Simulation summary

ωB97X-D3(BJ) predicts that gaseous BeCl⁻ (singlet, anion of: beryllium monochloride) has a beryllium–chlorine distance of 1.954 Å.